1. lutetium and niobium co-doped o-HfO2 (Pbcn), dopant contents 12.5% Lu and 12.5% Nb of cation sites, fully relaxed Hf24Lu4Nb4O64 supercell, one special quasi-random structure: LDA (remark: not checked against measurements) energy relative to the polar Pca21 phase 109.1 meV per formula unit
2. antipolar orthorhombic (Pbca) ZrO2 with Y on 12.5% of the cation sites and F on 6.25% of the anion sites, stress-free, one quasi-random Zr28Y4O60F4 cell: r2SCAN+rVV10 (remark: not checked against measurements) energy relative to the polar Pca21 phase -10.9 meV per formula unit
3. P42/nmc-phase HfO2 with 75% Zr on the cation sublattice, dopants filling neighbouring cation planes one by one, the planes normal to the b axis of the polar phase, fully relaxed Zr24Hf8O64 supercell: LDA (remark: the same calculation in r2SCAN+rVV10 missed its lab check) energy relative to the polar Pca21 phase 24.6 meV per formula unit
4. t-Hf0.5Zr0.5O2:Zn (P42/nmc) with 9.38% Zn on the cation sublattice and 4.69% charge-compensating V_O on the O sublattice, fully relaxed Zr15Hf14Zn3O61 supercell, one special quasi-random structure: GGA-PBEsol (remark: the same calculation in r2SCAN+rVV10 missed its lab check; the tetragonal cell is distorted, and is tetragonal only on average) energy relative to the polar Pca21 phase -38.0 meV per formula unit
5. tetragonal (P42/nmc) ZrO2 with Zn on 6.25% of the cation sites and compensating vacancies on 3.12% of the O sites, stress-free, one quasi-random Zr30Zn2O62 cell: r²SCAN (remark: the same calculation in r2SCAN+rVV10 missed its lab check) energy relative to the polar Pca21 phase -11.9 meV per formula unit
6. scandium and tantalum co-doped o-ZrO2 (Pbcn), dopant contents 6.25% Sc and 6.25% Ta of cation sites, fully relaxed Zr28Sc2Ta2O64 supercell, one special quasi-random structure: HSE06 on r2SCAN+rVV10 geometries (remark: not checked against measurements) energy relative to the polar Pca21 phase 26.9 meV per formula unit
7. t-ZrO2:Al (P42/nmc) with 6.25% Al on the cation sublattice and 1.56% charge-compensating V_O on the O sublattice, fully relaxed Zr30Al2O63 supercell, one special quasi-random structure: LDA (remark: the same calculation in r2SCAN+rVV10 missed its lab check) energy relative to the polar Pca21 phase -14.0 meV per formula unit
8. non-polar orthorhombic (Pbcn) HfO2 with Al on 12.5% of the cation sites and compensating vacancies on 3.12% of the O sites, with the dopants filling adjacent cation planes in turn, normal to the polar phase's b axis, fully relaxed Hf28Al4O62 supercell: HSE06 on r2SCAN+rVV10 geometries (remark: not checked against measurements) energy relative to the polar Pca21 phase 9.2 meV per formula unit
9. t-HfO2:Bi (P42/nmc) with 6.25% Bi on the cation sublattice and 1.56% charge-compensating V_O on the O sublattice, fully relaxed Hf30Bi2O63 supercell, one special quasi-random structure: r2SCAN+rVV10 (remark: this method missed its lab check; the tetragonal cell is distorted, and is tetragonal only on average) energy relative to the polar Pca21 phase 43.7 meV per formula unit
10. monoclinic (P21/c) Hf0.5Zr0.5O2 with Yb on 12.5% of the cation sites and compensating vacancies on 3.12% of the O sites, stress-free, one quasi-random Hf14Zr14Yb4O62 cell: GGA-PBEsol (remark: not checked against measurements) energy relative to the polar Pca21 phase -34.6 meV per formula unit
11. Hf0.5Zr0.5O2 in the orthorhombic Pbcn structure with 3.12% Mn on the cation sublattice and 1.56% charge-compensating vacancies on the O sublattice, fully relaxed Zr16Hf15MnO63 supercell, one special quasi-random structure: GGA-PBEsol (remark: not checked against measurements) energy relative to the polar Pca21 phase 97.7 meV per formula unit
12. HfO2 in the orthorhombic Pbcn structure with 9.38% Cd on the cation sublattice and 4.69% charge-compensating vacancies on the O sublattice, fully relaxed Hf29Cd3O61 supercell, one special quasi-random structure: r2SCAN+rVV10 (remark: not checked against measurements) energy relative to the polar Pca21 phase 161.1 meV per formula unit
13. (Al, Ta)-codoped t-HfO2 (P42/nmc) with dopants on 12.5% and 12.5% of cation sites, respectively, fully relaxed Hf24Al4Ta4O64 supercell, one special quasi-random structure: GGA-PBEsol (remark: the same calculation in r2SCAN+rVV10 missed its lab check; the tetragonal cell is distorted, and is tetragonal only on average) energy relative to the polar Pca21 phase -0.5 meV per formula unit
14. (La, Ta):Hf0.5Zr0.5O2, antipolar orthorhombic Pbca, La/(all cations) = 12.5%, Ta/(all cations) = 12.5%, fully relaxed Hf12Zr12La4Ta4O64 supercell, one special quasi-random structure: HSE06 on r2SCAN+rVV10 geometries (remark: not checked against measurements; the polar phase is strongly distorted) energy relative to the polar Pca21 phase 15.5 meV per formula unit
15. yttrium and titanium co-doped monoclinic HfO2 (P21/c) on 6.25% and 3.12% of cation sites respectively, with 1.56% of O sites vacant for charge compensation, fully relaxed Hf29Y2TiO63 supercell, one special quasi-random structure: LDA (remark: not checked against measurements) energy relative to the polar Pca21 phase -44.5 meV per formula unit
16. Gd-substituted m-phase HfO2 (P21/c) with a Gd cation fraction of 6.25% and a compensating O-vacancy fraction of 1.56%, fully relaxed Hf30Gd2O63 supercell, one special quasi-random structure: HSE06 on r2SCAN+rVV10 geometries (remark: not checked against measurements) energy relative to the polar Pca21 phase -59.4 meV per formula unit
17. Pbcn-phase HfO2 supercell with 6.25 Al and 3.12 Ce substituents per 100 cation sites and 1.56 charge-compensating vacancies per 100 O sites, fully relaxed Hf29Al2CeO63 supercell, one special quasi-random structure: r²SCAN (remark: not checked against measurements) energy relative to the polar Pca21 phase 17.2 meV per formula unit
18. oxygen-deficient antipolar Pbca ZrO2 with cation fractions of 6.25% Y and 6.25% Gd compensated by vacancies at 3.12% of the oxygen positions, fully relaxed Zr28Y2Gd2O62 supercell, one special quasi-random structure: r²SCAN (remark: not checked against measurements; a more distorted form of the stress-free polar phase is lower) energy relative to the polar Pca21 phase -15.4 meV per formula unit
19. tetragonal P42/nmc HfO2 with Al substituting 12.5% of the cation sites and F substituting 6.25% of the anion sites, fully relaxed Hf28Al4O60F4 supercell, one special quasi-random structure: LDA (remark: the same calculation in r2SCAN+rVV10 missed its lab check; a more distorted form of the stress-free polar phase is lower; the tetragonal cell is distorted, and is tetragonal only on average) energy relative to the polar Pca21 phase -20.9 meV per formula unit
20. t-Hf0.5Zr0.5O2:Al (P42/nmc) with 18.8% Al on the cation sublattice and 4.69% charge-compensating V_O on the O sublattice, fully relaxed Hf13Zr13Al6O61 supercell, one special quasi-random structure: r²SCAN (remark: the same calculation in r2SCAN+rVV10 missed its lab check; the tetragonal cell is distorted, and is tetragonal only on average) energy relative to the polar Pca21 phase -69.6 meV per formula unit
21. monoclinic (P21/c) HfO2 with Ni on 6.25% of the cation sites and compensating vacancies on 3.12% of the O sites, stress-free, one quasi-random Hf30Ni2O62 cell: HSE06 on r2SCAN+rVV10 geometries (remark: not checked against measurements) energy relative to the polar Pca21 phase -70.5 meV per formula unit
22. tetragonal (P42/nmc) HfO2 with Ce on 25% of the cation sites, stress-free, one quasi-random Hf24Ce8O64 cell: LDA (remark: the same calculation in r2SCAN+rVV10 missed its lab check; the tetragonal cell is distorted, and is tetragonal only on average) energy relative to the polar Pca21 phase -0.5 meV per formula unit
23. tetragonal (P42/nmc) ZrO2 with Ge on 12.5% of the cation sites, with the dopants clustered on neighbouring sites, stress-free, Zr28Ge4O64 cell: HSE06 on r2SCAN+rVV10 geometries (remark: the same calculation in r2SCAN+rVV10 missed its lab check) energy relative to the polar Pca21 phase -1.7 meV per formula unit
24. Ce:ZrO2 (monoclinic P21/c, 12.5% cation substitution, dopants clustered on adjacent sites), fully relaxed Zr28Ce4O64 supercell: HSE06 on r2SCAN+rVV10 geometries (remark: not checked against measurements) energy relative to the polar Pca21 phase -36.9 meV per formula unit